Formula & Space group & Case & Functional & Surface energy γ [J/m^2] \\
\hline
AlCl3 & C2/m & (010) surface & r²SCAN+rVV10 & 0.10 \\